Simulation summary

Compound  Space group  System  Method  Remark  Result
WTe3O12  R-3  -  GGA-PBEsol  -  hole mass (harmonic mean over directions) 3.406 m_e; median energy of the optical transitions 5.111 eV; energy of mixing from TeO3 and WO3 in the R-3c structure 4.811 meV/atom
NaFrS  Cmcm  -  r2SCAN+rVV10  doubtful  hole mass (harmonic mean over directions) 1.221 m_e
CoRh3As4S4  R3  -  r2SCAN meta-GGA  -  hole mass (harmonic mean over directions) 0.456 m_e; median energy of the optical transitions 3.309 eV; energy of mixing from RhAsS and CoAsS in the P213 structure 9.975 meV/atom
LiKTe  P4/nmm  -  r2SCAN+D3(BJ)  doubtful  hole mass (harmonic mean over directions) 0.693 m_e
ordered Cd0.8Hg0.2S0.6Te0.4  Cm  -  r2SCAN meta-GGA  doubtful  hole mass (harmonic mean over directions) 0.211 m_e
InSb3S6  P21/m  -  DFT-LDA  -  hole mass (harmonic mean over directions) 0.986 m_e
Sn7MgO8  Amm2  -  rev-vdW-DF2  -  hole mass (harmonic mean over directions) 2.193 m_e
Cd5ZnSe3Te2S  Pm  -  HLE17  -  hole mass (harmonic mean over directions) 0.363 m_e
Pb2GeTe2Se  C2/c  -  DFT-LDA  doubtful  hole mass (harmonic mean over directions) 0.079 m_e
Ge2Bi2Se5  Cm  -  r2SCAN meta-GGA  -  hole mass (harmonic mean over directions) 0.387 m_e
AlScGaIn3P6  C2  -  PBEsol+SOC  -  hole mass (harmonic mean over directions) 0.421 m_e
ordered In0.6Ga0.4P  Imm2  -  DFT-LDA  -  hole mass (harmonic mean over directions) 0.133 m_e
Ga3In3P2As4  Pm  -  r2SCAN meta-GGA  -  hole mass (harmonic mean over directions) 0.105 m_e; shear modulus (Hill average) 38.49 GPa; Young's modulus (Hill average) 97.18 GPa; energy of mixing from In3PAs2 and Ga3PAs2 in the Pm structure 25.74 meV/atom; Poisson's ratio (Hill average) 0.262; Vickers hardness (empirical estimate) 5.813 GPa
In2Al3P3S3  Pmm2  -  TASK  -  hole mass (harmonic mean over directions) 1.295 m_e
Ga3AlIn2As4Sb2  P1  -  TASK  -  hole mass (harmonic mean over directions) 0.139 m_e
ordered Na0.25Li0.75TiIrSn  P-43m  -  r2SCAN meta-GGA  -  hole mass (harmonic mean over directions) 0.810 m_e; median energy of the optical transitions 3.277 eV; energy of mixing from LiTiIrSn and NaTiIrSn in the F-43m structure 6.576 meV/atom
Cd3BeS2Te2  R3m  -  r2SCAN+D4  -  hole mass (harmonic mean over directions) 0.315 m_e
ordered In0.2Ga0.2Al0.6P  R3m  -  GGA-PBEsol  -  hole mass (harmonic mean over directions) 0.327 m_e
ε-indium monoselenide  -  two-dimensional crystal, 1 monolayer  r2SCAN+D3(BJ)  -  hole mass (harmonic mean over directions) 4.080 m_e
ZnMgHgBe3Te6  Cm  -  GGA-PBEsol  -  hole mass (harmonic mean over directions) 0.428 m_e; energy of mixing from Be3HgZn2Te6 and Be3HgMg2Te6 in the P3m1 structure 3.490 meV/atom
ordered Na0.5Li0.5BeP  P-3m1  -  DFT-LDA  -  hole mass (harmonic mean over directions) 0.452 m_e
CdHg3Zn6S10  Pm  -  GGA-PBEsol  -  hole mass (harmonic mean over directions) 0.333 m_e; energy of mixing from Hg2Zn3S5 and Cd2Zn3S5 in the R3m structure -0.217 meV/atom
ordered InTe0.5Se0.5  Cm  -  rVV10  doubtful: it relaxed to a cell whose proportions differ from the given one's by over 8%  hole mass (harmonic mean over directions) 0.232 m_e
CdCu2SiS2Se2  P1  -  r2SCAN meta-GGA  -  hole mass (harmonic mean over directions) 0.455 m_e
AlScBi2O6  R3  -  DFT-LDA  doubtful  hole mass (harmonic mean over directions) 2.043 m_e
Te4Bi3AsCl4  Cm  -  rev-vdW-DF2  -  hole mass (harmonic mean over directions) 0.734 m_e
PdKCsH6  F-43m  -  WC  doubtful  hole mass (harmonic mean over directions) 2.060 m_e
Y2S2Se  Immm  -  DFT-LDA  -  hole mass (harmonic mean over directions) 0.585 m_e; shear modulus (Hill average) 27.71 GPa; Young's modulus (Hill average) 71.74 GPa; Poisson's ratio (Hill average) 0.294; longitudinal speed of sound in a polycrystal 4.789 km/s
Ba3Na3AsSb2  P-62m  -  GGA-PBEsol  -  hole mass (harmonic mean over directions) 0.236 m_e
zirconium(IV) sulfide (ZrS2)  R-3m  two-dimensional crystal, 1 monolayer  r2SCAN+D3(BJ)  -  hole mass (harmonic mean over directions) 0.281 m_e
germanium diiodide (GeI2)  R-3m  two-dimensional crystal, 3 ML  r2SCAN+rVV10  -  hole mass (harmonic mean over directions) 1.254 m_e
KRuO3  P21/c  -  r2SCAN meta-GGA  doubtful  hole mass (harmonic mean over directions) 5.451 m_e